Simulation summary

According to HSE06, AcSiBr [R-3m] has a theoretical energy gap including spin-orbit interaction of 0.00 eV.
At the r2SCAN+rVV10 level, Ca₃Sb₄ [Cmcm] shows a theoretical energy gap including spin-orbit interaction of 0.00 eV.
At the HSE06 level, MgAl₆O₁₀ [Cm] shows a theoretical energy gap including spin-orbit interaction of 3.84 eV.
At the r2SCAN+U level, Hg₂MoF₅ [C2/m] shows a theoretical energy gap including spin-orbit interaction of 0.00 eV.